An aluminum-for-zirconium substitution neighboring a fluorine-for-oxygen substitution (Al$_\text{Zr}$–F$_\text{O}$) in ordered Hf$_{0.5}$Zr$_{0.5}$O$_2$ (Pc) (polar orthorhombic phase, Hf and Zr in alternate (001) planes, charge -2, on the O site with 2 Zr at 2.04 to 2.16 Å and 1 Hf at 2.13 Å, atom: F with 1 Al at 1.92 Å, 1 Hf at 2.40 Å and 1 Zr at 2.47 Å, part of the defect) was studied in PBEsol ΔSCF on r2SCAN geometries (remark: such values missed their lab check, which had only other elements), where its F 1s core-level binding energy shift relative to substitutional F on the O site in charge state +1 equals -1.19 eV. A Si atom (bonded to 3 Si at 2.35 to 2.51 Å; 2.0 Å from the defect's centre; 6.2 Å into the Si from the interface) at a Si vacancy (charge 0; 7.7 Å into the Si from the interface) in a stack of SiO$_2$/Si(001) stack compressed biaxially by 1.5% was studied in HSE (remark: one small model of the interface), where its ground-state intrinsic atomic orbital charge q$_{IAO}$ of Si equals 0.00 e. Within rev-vdW-DF2, the band of the Hf-O stretch of O bonded to Hf and Mo (mixed with the antisymmetric Hf-O stretch of O bonded to three Hf and Mo; Mo-O stretch of O bonded to three Hf and Mo; one mode per cell) at the reacting site before the step O-MoO2Cl* + H2O → O-MoO2(OH)* + HCl (earlier: MoO2Cl2 binds at O-H and loses Cl as HCl) on hydroxyl-terminated monoclinic HfO$_2$($\bar{1}$11) with 2.3 terminal and 2.3 bridged OH per nm² (slab model with a cell area of 1.3 nm²) is found to have an average length of the stretching bonds of 2.214 Å. the surface reaction MoF5* + SiI3* → MoF4* + SiFI3* on an Si-terminated (10-11) slab of hexagonal MoSi2 was studied in RPBE//rev-vdW-DF2 (remark: the surface itself rearranges; an adsorbate has partly split; the path's real top is probably higher; only an estimate, as no saddle converged), where its activation barrier with respect to the separately adsorbed reactants equals 1.38 eV. Vacancy-mediated germanium diffusion in IrAl intermetallic (Pm$\bar{3}$m) (occupying the Al lattice site, associated with a missing Al atom) was studied in PBEsol on r2SCAN geometries (remark: not checked against measurements), where its E$_b$(solute–vacancy), with E$_b$ > 0 for attraction equals 0.39 eV. Within PBEsol on HSE06 geometries, an interstitial tungsten atom (W$_\text{i}$) in wurtzite GaN (charge +2, spin 1, about Cs symmetry, nucleus: Ga with 4 N at 1.89 to 2.05 Å and 1 Ga at 2.62 Å, 3.25 Å from the atom with the most spin, mean of 2 alike) is found to have a C$_Q$(⁶⁹Ga) of -27.8 MHz and a spin density integrated over the atom's Voronoi cell of 0.008 electrons. Within optB86b-vdW on r2SCAN geometries, Mn migration by the vacancy mechanism in ZrSi2 (Cmcm) (on Zr's site, paired with a vacancy of Zr, axes c < a < b) (remark: not checked against measurements; activation energies built on it missed their lab check) is found to have a migration barrier E$_m$ (∥ [100]) of 3.77 eV, an upper bound on the migration barrier within the (010) plane of 3.95 eV, an upper bound on the migration barrier for three-dimensional diffusion of 5.35 eV and an energy of the highest solute–vacancy exchange transition state above the lowest-energy solute–vacancy pair of 2.29 eV. Within RPBE on r2SCAN geometries, palladium hopping between interstitial positions in niobium carbide (NbC) (Fm$\bar{3}$m) (remark: not checked against measurements; the ideal crystal is unstable in this method) is found to have a migration barrier in all three dimensions of 2.68 eV, a solution energy at the highest saddle point, relative to bulk Pd of 9.45 eV, an energy of the true interstitial relative to the lowest-energy configuration, in which it occupies a host site of 0.80 eV and a diffusion barrier between interstitial sites, excluding paths that rest on a host atom's site of 1.87 eV.